{"formula": "bare Ru(0001)", "case": "Cl atom (bonded to Si, and to Ru of the surface; one of 2 alike) of intact adsorbed SiMe2Cl2, coverage 0.99 per nm²", "xc": "r²SCAN+rVV10", "remark": "at best metastable, as a reacted form is lower", "bond length Cl-Si [Å]": 2.09, "bond length Cl-Ru (to the surface) [Å]": 2.62, "height above the adsorbate-free surface's top heavy atom [Å]": 2.6}
{"formula": "CoSi2(111) (bare, Si-Co-Si termination)", "case": "Cl atom (bonded to Si of the surface; one of 2 alike) of reacted NbCl5 (split into Cl3Nb (on Co and Si) and 2 × Cl (on Si)), 0.91 nm⁻² coverage", "xc": "r²SCAN+rVV10", "remark": "other products may be lower", "bond length Cl-Si (to the surface) [Å]": 2.07, "height above the adsorbate-free surface's top heavy atom [Å]": 2.0}
{"formula": "hydroxylated hexagonal La2O3(0001), with 10.0 OH per nm²", "case": "Cl atom (in Cl2HSi; bonded to Si; accepting an H bond from O; one of 2 alike) of reacted SiHCl3 (split into Cl2HSi (on O) and Cl (on La)), coverage 0.83 per nm²", "xc": "r²SCAN+rVV10", "remark": "one of several forms of this termination; the surface is metastable, as it has a lower form; other products may be lower", "bond length Cl-Si [Å]": 2.06, "hydrogen-bond length from H to its acceptor (accepted from O) [Å]": 2.42, "height above the adsorbate-free surface's top heavy atom [Å]": 2.6}
{"formula": "β-Si3N4(0001) (6.0 NH2/nm², 6.0 NH/nm²)", "case": "Cl atom (in Cl4Si2; bonded to Si; one of 4 alike) of the adsorbed product of the step N-Si(SiCl3)Cl2* + H → N-Si(SiCl3)Cl* + HCl (earlier: Si2Cl6 binds at N-H and loses Cl as HCl; SiCl3 = trichlorosilyl), 0.67 nm⁻² coverage", "xc": "r²SCAN+rVV10", "remark": "the product may have lower forms", "bond length Cl-Si [Å]": 2.04, "height above the adsorbate-free surface's top heavy atom [Å]": 5.0}